Relaxed structures from a DFT study of Mo on Si's site near the interface of amorphous SiO2 on monolayer MoS2

They can include metastable forms and reference structures, such as a clean host or a free molecule. Learned potentials proposed many of the starting structures, and made any amorphous part.

A periodic cell (H8Mo17O86S32Si40, net moment 2 μB), relaxed in HSE06+D3(BJ):
183
Lattice="12.6898 0 0 0 10.9897 0 0 0 22.2049" pbc="T T T"
S 0.624 0.135 1.548
S 3.799 0.14 1.544
S 10.144 0.131 1.548
S 2.214 2.892 1.544
S 5.393 2.887 1.549
S 11.733 2.887 1.545
S 6.972 0.139 1.55
S 8.564 2.881 1.55
S 0.63 5.636 1.554
S 3.801 5.627 1.553
S 6.976 5.624 1.56
S 10.156 5.63 1.561
S 2.223 8.376 1.581
S 5.391 8.377 1.553
S 8.568 8.393 1.564
S 11.725 8.374 1.559
Mo 0.632 1.968 3.08
Mo 3.802 1.973 3.078
Mo 6.976 1.969 3.089
Mo 10.148 1.965 3.085
Mo 2.217 4.717 3.092
Mo 5.386 4.713 3.091
Mo 8.568 4.709 3.09
Mo 11.736 4.718 3.088
Mo 0.624 7.462 3.096
Mo 3.807 7.453 3.092
Mo 6.986 7.462 3.085
Mo 10.144 7.463 3.097
Mo 2.215 10.221 3.088
Mo 5.384 10.217 3.085
Mo 8.555 10.211 3.092
Mo 11.731 10.21 3.089
S 0.629 0.142 4.625
S 6.967 0.14 4.627
S 10.135 0.13 4.612
S 3.796 0.153 4.615
S 2.217 2.881 4.62
S 5.386 2.881 4.625
S 8.567 2.878 4.628
S 11.74 2.887 4.602
S 0.627 5.63 4.633
S 3.803 5.625 4.631
S 6.98 5.628 4.624
S 10.145 5.625 4.627
S 2.218 8.384 4.626
S 5.397 8.371 4.603
S 8.557 8.379 4.633
S 11.73 8.382 4.632
H 4.924 9.089 6.689
O 11.212 1.303 7.08
H 11.991 6.651 7.192
O 4.735 9.834 7.266
H 10.852 0.495 7.451
O 11.101 3.902 7.627
O 11.192 6.592 7.719
H 10.336 8.382 7.698
O 9.798 9.181 7.778
O 0.734 2.618 7.856
Si 11.791 2.49 7.997
O 7.29 9.864 8.064
Si 5.747 10.127 8.48
Si 10.975 5.215 8.571
O 3.206 2.025 8.832
Si 8.517 9.068 8.76
O 5.475 0.657 8.941
Si 1.646 2.225 9.148
O 8.14 7.529 9.059
O 9.482 5.288 9.165
O 5.53 3.178 9.486
O 6.792 5.345 9.479
Si 4.636 1.854 9.592
O 11.49 2.169 9.575
O 1 0.827 9.725
O 12.133 5.073 9.686
Si 8.195 6.085 9.747
O 5.476 9.138 9.726
O 8.816 9.759 10.188
O 1.433 3.381 10.276
Si 5.671 4.547 10.319
O 4.259 5.302 10.279
Si 12.227 1.003 10.427
O 1.784 5.976 10.37
O 11.256 10.701 10.437
Si 0.72 4.791 10.62
O 3.592 7.742 10.855
Si 4.561 8.984 11.028
O 9.181 1.2 11.144
Si 3.211 6.215 11.071
Si 9.765 10.668 11.088
O 4.39 1.69 11.185
O 3.588 10.254 11.232
O 8.294 6.076 11.357
O 5.982 4.389 11.913
O 12.53 1.419 11.959
O 10.719 5.912 11.968
Si 3.802 0.562 12.171
O 9.258 3.651 12.169
O 0.337 4.89 12.2
Si 9.284 5.279 12.345
O 5.555 8.832 12.302
Si 8.696 2.149 12.367
O 7.075 2.165 12.419
O 0.831 10.011 12.521
O 9.797 10.096 12.61
O 3.158 5.9 12.668
O 12.666 7.518 12.732
O 2.404 1.098 12.763
Si 12.058 6.019 12.848
Si 0.875 0.606 12.894
Si 6.179 3.321 13.105
O 4.835 0.118 13.335
Si 0.787 8.699 13.461
Si 5.848 9.857 13.523
O 7.362 10.38 13.535
O 9.15 1.363 13.728
O 2.3 8.171 13.732
O 4.786 2.812 13.767
Si 8.909 10.74 13.818
O 8.938 5.641 13.862
Si 2.868 6.685 14.051
O 0.367 0.805 14.405
O 7.017 3.883 14.388
O 11.677 5.791 14.402
O 4.259 6.792 14.883
O 5.577 9.1 14.909
O 0.121 9.194 14.87
O 1.729 5.96 14.966
O 9.357 10.168 15.242
Si 4.2 2.844 15.281
O 2.918 3.783 15.301
Mo 10.052 6.017 15.339
O 8.999 7.576 15.623
Si 0.339 10.654 15.55
O 3.757 1.385 15.802
Si 4.901 7.948 15.805
Si 6.899 3.636 15.983
Si 1.899 4.768 16.047
O 5.321 3.455 16.287
Si 9.121 9.012 16.338
O 1.771 10.678 16.284
O 7.67 2.276 16.435
O 0.592 3.894 16.499
O 11.889 0.072 16.574
O 10.135 4.785 16.744
O 3.728 8.621 16.692
Si 2.768 0.779 16.923
O 7.554 4.833 16.873
O 6.025 7.409 16.854
O 7.765 9.349 17.193
O 10.417 8.885 17.288
O 2.51 5.374 17.425
O 9.696 1.053 17.55
O 1.934 1.948 17.651
Si 0.681 2.961 17.849
Si 8.901 4.7 17.804
Si 11.234 0.746 17.875
Si 8.369 1.898 17.857
Si 6.671 8.411 17.967
O 3.643 10.967 18.012
Si 3.837 9.366 18.126
O 12.042 2.116 18.197
H 6.837 0.418 18.579
O 8.825 3.29 18.574
O 5.397 9.205 18.613
O 12.625 8.419 18.657
Si 11.122 9.023 18.737
O 9.15 5.89 18.831
O 7.353 1.17 18.869
Si 2.123 5.182 19.002
O 1.049 3.954 19.073
O 2.665 8.765 19.052
O 11.261 10.619 19.062
O 7.465 7.756 19.198
O 1.46 6.515 19.59
Si 1.259 8.114 19.559
H 3.947 4.098 19.712
O 10.124 8.214 19.736
Si 8.872 7.177 19.764
O 3.441 4.891 19.89
O 0.881 8.719 21
O 8.702 6.744 21.297
H 7.927 6.243 21.561
H 1.512 8.639 21.723

A periodic cell (H8Mo17O86S32Si40, charge -1, net moment 1 μB), relaxed in HSE06+D3(BJ):
183
Lattice="12.6898 0 0 0 10.9897 0 0 0 22.2049" pbc="T T T"
S 10.152 0.044 1.536
S 0.635 0.05 1.539
S 3.807 0.054 1.54
S 6.978 0.052 1.544
S 2.223 2.809 1.539
S 5.402 2.805 1.546
S 8.57 2.797 1.543
S 11.742 2.801 1.536
S 0.64 5.552 1.549
S 3.812 5.545 1.556
S 6.982 5.54 1.558
S 10.161 5.545 1.55
S 2.239 8.286 1.585
S 5.398 8.29 1.555
S 8.572 8.298 1.551
S 11.734 8.285 1.55
Mo 0.64 1.883 3.073
Mo 3.81 1.889 3.073
Mo 6.985 1.883 3.083
Mo 10.157 1.878 3.075
Mo 2.225 4.632 3.089
Mo 5.396 4.628 3.093
Mo 8.576 4.624 3.085
Mo 11.743 4.632 3.08
Mo 0.632 7.376 3.092
Mo 3.818 7.369 3.1
Mo 6.993 7.377 3.086
Mo 10.152 7.376 3.089
Mo 2.222 10.136 3.084
Mo 5.392 10.132 3.083
Mo 8.564 10.121 3.079
Mo 11.739 10.123 3.077
S 10.144 0.042 4.6
S 0.632 0.058 4.618
S 3.802 0.071 4.608
S 6.981 0.053 4.62
S 2.223 2.794 4.616
S 5.396 2.792 4.622
S 8.577 2.791 4.621
S 11.746 2.801 4.593
S 0.633 5.543 4.628
S 3.811 5.537 4.634
S 6.991 5.542 4.624
S 10.155 5.54 4.62
S 2.223 8.301 4.627
S 5.407 8.293 4.614
S 8.569 8.295 4.626
S 11.736 8.298 4.624
H 4.856 9.163 6.72
O 11.084 1.287 7.082
H 12.088 6.691 7.294
O 4.69 9.925 7.28
H 10.76 0.471 7.471
O 11.086 3.881 7.605
O 11.23 6.577 7.706
O 0.678 2.51 7.815
H 10.283 8.379 7.767
O 9.736 9.172 7.842
Si 11.733 2.452 7.988
O 7.216 9.812 8.087
Si 5.691 10.137 8.527
Si 11.008 5.199 8.561
O 3.148 1.886 8.792
Si 8.449 9.058 8.824
O 5.471 0.659 9.051
Si 1.59 2.115 9.111
O 9.53 5.306 9.163
O 8.121 7.516 9.153
O 5.371 3.214 9.463
O 6.896 5.231 9.472
Si 4.551 1.848 9.626
O 11.445 2.142 9.566
O 12.192 5.019 9.629
O 0.911 0.741 9.704
O 5.37 9.111 9.726
Si 8.244 6.05 9.807
O 1.436 3.29 10.217
O 4.377 5.522 10.174
O 8.689 9.833 10.217
Si 5.665 4.576 10.276
O 1.841 5.878 10.277
Si 12.147 0.951 10.419
O 11.144 10.675 10.426
Si 0.764 4.718 10.578
O 3.405 7.822 10.842
Si 3.22 6.25 11.008
Si 4.436 9.014 11.026
Si 9.674 10.7 11.13
O 9.168 1.26 11.212
O 4.245 1.753 11.217
O 3.509 10.319 11.188
O 8.342 6.043 11.406
O 5.894 4.409 11.87
O 10.808 5.796 11.926
O 12.446 1.338 11.953
Si 3.683 0.589 12.187
O 0.442 4.799 12.151
O 5.409 8.846 12.31
O 7.052 2.229 12.447
O 9.243 3.69 12.361
Si 8.677 2.19 12.46
Si 9.354 5.335 12.466
O 3.217 5.889 12.594
O 0.691 9.896 12.571
O 9.694 10.095 12.634
O 2.265 1.023 12.805
Si 0.738 0.501 12.925
Si 12.082 5.772 12.933
O 12.608 7.336 12.991
Si 6.171 3.414 13.102
O 4.726 0.143 13.335
Si 0.745 8.591 13.549
Si 5.729 9.872 13.53
O 7.244 10.387 13.505
O 2.302 8.127 13.68
O 9.066 1.335 13.791
O 4.819 2.884 13.824
Si 8.79 10.719 13.849
O 9.132 5.91 13.925
Si 2.88 6.644 13.987
O 7.026 4.101 14.303
O 11.646 5.207 14.347
O 0.184 0.722 14.417
O 1.733 5.875 14.848
O 4.24 6.766 14.865
O 5.455 9.121 14.917
O 0.226 9.145 14.99
O 9.183 10.125 15.269
Si 4.326 2.93 15.371
O 2.994 3.791 15.444
Mo 10.345 6.286 15.457
Si 0.441 10.629 15.596
Si 4.829 7.935 15.811
O 4.007 1.459 15.939
Si 7.024 3.846 15.91
Si 1.893 4.795 16.038
O 8.895 7.562 15.958
O 1.978 10.793 16.043
O 7.874 2.5 16.261
O 5.467 3.606 16.299
O 11.588 6.956 16.352
O 0.643 3.877 16.541
Si 8.952 9.06 16.467
O 3.636 8.559 16.712
O 7.643 5.026 16.811
O 12.196 10.975 16.826
Si 2.897 0.803 16.903
O 5.954 7.417 16.857
O 9.93 1.188 17.314
O 7.57 9.451 17.285
Si 9.205 5.17 17.357
O 2.437 5.551 17.372
O 10.212 9.213 17.454
O 2.025 1.929 17.647
Si 8.792 2.29 17.589
Si 11.36 0.799 17.932
Si 0.806 2.965 17.892
O 9.536 3.676 17.941
Si 6.563 8.395 18.016
O 3.632 10.904 18.023
Si 3.735 9.297 18.15
O 12.183 2.142 18.312
O 9.345 6.106 18.673
O 5.242 9.047 18.727
H 7.395 1.03 18.776
O 12.453 8.556 18.791
O 7.867 1.86 18.854
Si 10.97 9.2 18.861
Si 2.111 5.335 18.953
O 2.501 8.778 19.042
O 1.236 3.968 19.09
O 7.402 7.708 19.204
O 11.173 10.792 19.21
H 4.225 4.781 19.376
O 1.262 6.547 19.569
Si 1.103 8.155 19.593
Si 8.867 7.22 19.717
O 3.502 5.255 19.785
O 9.982 8.398 19.88
O 0.852 8.709 21.089
O 8.696 6.61 21.206
H 7.989 5.978 21.333
H 1.563 8.597 21.725

A periodic cell (H8Mo17O86S32Si40, charge +2), relaxed in HSE06+D3(BJ):
183
Lattice="12.6898 0 0 0 10.9897 0 0 0 22.2049" pbc="T T T"
S 0.661 0.105 1.56
S 3.831 0.109 1.556
S 7.003 0.108 1.559
S 10.18 0.099 1.556
S 8.597 2.85 1.558
S 2.249 2.861 1.556
S 5.425 2.856 1.559
S 11.769 2.854 1.554
S 0.667 5.606 1.565
S 3.835 5.597 1.563
S 7.009 5.593 1.566
S 10.189 5.598 1.569
S 2.258 8.346 1.595
S 5.423 8.346 1.562
S 11.761 8.342 1.57
S 8.6 8.357 1.569
Mo 0.666 1.938 3.089
Mo 3.836 1.942 3.088
Mo 7.01 1.938 3.095
Mo 10.182 1.933 3.09
Mo 2.251 4.686 3.101
Mo 5.42 4.682 3.098
Mo 8.601 4.677 3.096
Mo 11.77 4.686 3.093
Mo 0.659 7.431 3.105
Mo 3.842 7.422 3.101
Mo 7.018 7.431 3.091
Mo 10.177 7.43 3.102
Mo 2.25 10.191 3.101
Mo 5.417 10.186 3.093
Mo 8.588 10.178 3.094
Mo 11.766 10.178 3.097
S 0.661 0.112 4.632
S 3.833 0.123 4.623
S 7.003 0.108 4.63
S 10.168 0.099 4.611
S 8.6 2.847 4.631
S 2.252 2.851 4.628
S 5.422 2.851 4.63
S 11.773 2.858 4.605
S 0.661 5.598 4.639
S 3.839 5.594 4.638
S 7.014 5.597 4.628
S 10.179 5.593 4.629
S 5.432 8.341 4.612
S 8.59 8.347 4.633
S 11.763 8.349 4.637
S 2.253 8.352 4.634
H 4.859 9.003 6.737
O 11.188 1.303 7.072
H 11.925 6.634 7.173
O 4.679 9.762 7.297
H 10.824 0.489 7.427
O 11.082 3.899 7.645
H 10.328 8.392 7.667
O 9.772 9.181 7.728
O 11.159 6.586 7.751
O 0.711 2.616 7.864
Si 11.769 2.478 7.997
O 7.258 9.845 8.029
Si 5.72 10.105 8.471
Si 10.953 5.206 8.587
Si 8.496 9.063 8.71
O 3.187 2.03 8.83
O 5.448 0.644 8.9
O 8.132 7.52 9.03
Si 1.63 2.217 9.145
O 9.466 5.268 9.221
O 5.525 3.163 9.466
O 6.753 5.358 9.471
Si 4.624 1.839 9.569
O 11.465 2.154 9.576
O 0.99 0.824 9.736
O 12.086 5.07 9.737
Si 8.158 6.087 9.716
O 5.5 9.156 9.761
O 8.807 9.737 10.146
O 1.413 3.375 10.284
Si 5.636 4.532 10.292
O 4.21 5.259 10.284
Si 12.213 0.994 10.424
O 1.747 5.985 10.405
O 11.253 10.682 10.44
Si 0.706 4.778 10.617
O 3.601 7.724 10.834
Si 4.554 8.977 11.034
O 9.157 1.167 11.119
Si 3.196 6.21 11.074
Si 9.752 10.635 11.05
O 4.397 1.669 11.168
O 3.565 10.234 11.248
O 8.263 6.072 11.355
O 5.985 4.385 11.883
O 12.504 1.427 11.96
O 10.69 5.928 12.024
Si 3.788 0.558 12.16
O 9.259 3.61 12.152
O 0.315 4.89 12.223
Si 9.272 5.212 12.227
Si 8.668 2.096 12.34
O 5.522 8.812 12.332
O 7.056 2.15 12.404
O 0.817 10.032 12.53
O 9.756 10.052 12.575
O 2.395 1.115 12.749
O 3.147 5.914 12.679
Si 12.082 6.057 12.808
O 12.635 7.55 12.784
Si 0.865 0.634 12.892
Si 6.153 3.314 13.07
O 4.817 0.124 13.338
Si 0.791 8.744 13.487
Si 5.808 9.85 13.54
O 7.336 10.348 13.566
O 9.132 1.329 13.707
O 2.289 8.185 13.737
O 4.77 2.829 13.755
Si 8.886 10.706 13.782
O 8.978 5.527 13.856
Si 2.848 6.695 14.059
O 7.02 3.898 14.338
O 0.365 0.834 14.407
O 11.582 5.85 14.413
O 1.67 5.977 14.947
O 4.217 6.794 14.926
O 5.541 9.1 14.934
O 0.114 9.226 14.892
Mo 9.995 6.009 15.221
O 9.386 10.105 15.191
Si 4.18 2.878 15.267
O 2.907 3.828 15.287
Si 0.34 10.695 15.563
O 9.2 7.532 15.703
O 3.746 1.428 15.806
Si 4.862 7.958 15.84
Si 6.885 3.655 15.932
Si 1.887 4.801 16.05
O 5.318 3.5 16.256
O 1.772 10.709 16.292
O 7.67 2.317 16.413
Si 9.178 9.083 16.39
O 0.571 3.935 16.497
O 11.885 0.113 16.585
O 10.119 4.902 16.624
O 3.706 8.635 16.739
O 7.587 4.889 16.762
Si 2.763 0.817 16.93
O 6.013 7.421 16.873
O 7.783 9.306 17.157
O 10.454 8.936 17.323
O 2.502 5.412 17.416
O 9.686 1.075 17.538
O 1.914 1.982 17.649
Si 8.373 1.944 17.834
Si 8.87 4.775 17.764
Si 11.234 0.794 17.885
Si 0.674 3.004 17.855
O 3.655 0.025 18.011
Si 6.659 8.428 17.985
O 12.015 2.179 18.189
Si 3.836 9.414 18.154
O 8.88 3.362 18.492
H 6.67 0.666 18.615
O 5.411 9.26 18.61
O 9.186 6.003 18.703
O 12.644 8.484 18.699
Si 11.15 9.082 18.793
O 7.367 1.267 18.879
Si 2.13 5.221 19.002
O 1.045 4 19.07
O 2.68 8.837 19.109
O 11.256 10.682 19.085
O 7.468 7.794 19.216
O 1.482 6.565 19.574
Si 1.281 8.161 19.601
Si 8.885 7.216 19.757
O 10.126 8.263 19.754
H 3.81 4.029 19.886
O 3.447 4.913 19.879
O 0.886 8.731 21.047
O 8.748 6.657 21.244
H 7.939 6.239 21.547
H 1.514 8.651 21.773

A periodic cell (H8Mo17O86S32Si40, charge -2), relaxed in HSE06+D3(BJ):
183
Lattice="12.6898 0 0 0 10.9897 0 0 0 22.2049" pbc="T T T"
S 0.572 0.089 1.549
S 3.745 0.093 1.546
S 10.091 0.082 1.546
S 2.161 2.849 1.549
S 11.681 2.84 1.547
S 6.917 0.091 1.55
S 5.34 2.842 1.552
S 8.51 2.836 1.552
S 0.579 5.589 1.563
S 3.749 5.582 1.565
S 6.924 5.579 1.565
S 10.104 5.581 1.565
S 2.175 8.323 1.596
S 5.337 8.327 1.565
S 8.512 8.336 1.562
S 11.673 8.324 1.563
Mo 0.579 1.92 3.079
Mo 3.747 1.927 3.076
Mo 6.923 1.921 3.086
Mo 10.094 1.915 3.081
Mo 2.163 4.669 3.098
Mo 5.334 4.665 3.095
Mo 8.515 4.661 3.091
Mo 11.681 4.669 3.091
Mo 0.569 7.414 3.101
Mo 3.755 7.404 3.105
Mo 6.933 7.415 3.092
Mo 10.089 7.413 3.096
Mo 2.159 10.175 3.088
Mo 5.33 10.172 3.085
Mo 8.501 10.16 3.084
Mo 11.677 10.163 3.085
S 0.573 0.095 4.62
S 3.74 0.11 4.607
S 6.919 0.093 4.619
S 10.081 0.08 4.602
S 2.164 2.831 4.618
S 5.335 2.831 4.621
S 8.514 2.828 4.622
S 11.686 2.836 4.597
S 0.572 5.582 4.635
S 3.752 5.574 4.636
S 6.93 5.579 4.624
S 10.092 5.577 4.625
S 2.163 8.34 4.629
S 5.345 8.333 4.613
S 8.507 8.334 4.629
S 11.674 8.337 4.628
H 4.905 9.273 6.63
H 11.94 6.565 7.016
O 11.076 1.272 7.098
O 4.711 9.956 7.28
H 10.8 0.427 7.46
O 11.104 3.864 7.613
O 11.24 6.556 7.673
H 10.296 8.362 7.738
O 0.691 2.482 7.817
O 9.769 9.162 7.865
Si 11.745 2.431 7.986
O 7.24 9.806 8.099
Si 11.037 5.193 8.546
Si 5.712 10.137 8.521
O 3.167 1.865 8.799
Si 8.472 9.044 8.827
O 5.503 0.652 9.084
Si 1.608 2.097 9.107
O 9.574 5.308 9.189
O 8.135 7.503 9.158
O 5.373 3.216 9.468
O 6.941 5.201 9.48
Si 4.569 1.84 9.632
O 11.47 2.133 9.574
O 12.222 5.025 9.618
O 0.934 0.726 9.716
O 5.373 9.101 9.712
Si 8.277 6.04 9.814
O 1.455 3.277 10.21
O 4.43 5.55 10.179
O 8.709 9.814 10.226
Si 5.694 4.572 10.278
O 1.882 5.857 10.268
Si 12.168 0.941 10.422
O 11.167 10.663 10.431
Si 0.79 4.711 10.564
O 3.408 7.824 10.855
Si 3.25 6.247 11.006
Si 4.45 9.012 11.016
Si 9.694 10.687 11.129
O 9.186 1.246 11.208
O 4.26 1.754 11.225
O 3.526 10.319 11.186
O 8.363 6.042 11.416
O 5.913 4.398 11.874
O 10.83 5.787 11.928
O 12.464 1.324 11.96
O 0.468 4.794 12.138
Si 3.702 0.585 12.188
O 9.261 3.68 12.348
O 5.429 8.844 12.298
O 7.071 2.217 12.44
Si 8.696 2.181 12.452
Si 9.376 5.326 12.471
O 3.244 5.88 12.591
O 0.716 9.882 12.575
O 9.718 10.087 12.637
O 2.284 1.013 12.812
Si 0.757 0.488 12.928
Si 12.105 5.756 12.933
O 12.634 7.322 12.989
Si 6.194 3.401 13.102
O 4.745 0.135 13.335
Si 5.75 9.864 13.521
O 7.264 10.381 13.496
Si 0.768 8.575 13.552
O 2.326 8.114 13.685
O 9.085 1.328 13.785
O 4.841 2.871 13.826
Si 8.81 10.712 13.847
O 9.153 5.883 13.933
Si 2.905 6.631 13.986
O 7.05 4.081 14.303
O 11.678 5.182 14.342
O 0.203 0.705 14.42
O 1.763 5.859 14.847
O 4.268 6.754 14.86
O 5.479 9.109 14.906
O 0.251 9.13 14.993
O 9.196 10.123 15.268
Si 4.355 2.918 15.375
O 3.025 3.78 15.45
Mo 10.362 6.245 15.48
Si 0.47 10.613 15.598
Si 4.857 7.925 15.806
O 4.035 1.446 15.94
Si 7.057 3.829 15.912
Si 1.918 4.781 16.041
O 8.914 7.555 15.95
O 2.011 10.78 16.031
O 7.901 2.478 16.256
O 5.498 3.59 16.299
O 11.615 6.911 16.362
O 0.673 3.856 16.539
Si 8.978 9.047 16.462
O 3.664 8.547 16.706
O 7.672 5.006 16.812
O 5.985 7.407 16.847
O 12.237 10.965 16.833
Si 2.925 0.786 16.901
O 9.967 1.175 17.299
O 7.597 9.443 17.287
Si 9.241 5.14 17.366
O 2.459 5.54 17.373
O 10.246 9.21 17.437
O 2.05 1.909 17.645
Si 8.809 2.256 17.591
Si 11.388 0.784 17.933
Si 0.833 2.949 17.893
O 9.526 3.642 17.979
Si 6.593 8.379 18.012
O 3.658 10.885 18.019
Si 3.761 9.278 18.149
O 12.209 2.128 18.314
O 9.366 6.072 18.69
O 5.269 9.029 18.72
H 7.473 0.907 18.75
O 7.879 1.771 18.83
O 12.486 8.546 18.765
Si 10.999 9.181 18.849
Si 2.135 5.324 18.957
O 2.526 8.759 19.035
O 1.269 3.951 19.087
O 7.428 7.687 19.195
O 11.196 10.774 19.204
H 4.227 4.71 19.44
O 1.282 6.535 19.565
Si 1.124 8.144 19.593
Si 8.89 7.196 19.722
O 3.523 5.254 19.79
O 10.011 8.374 19.855
O 0.849 8.709 21.072
O 8.717 6.622 21.218
H 7.946 6.095 21.427
H 1.497 8.557 21.768
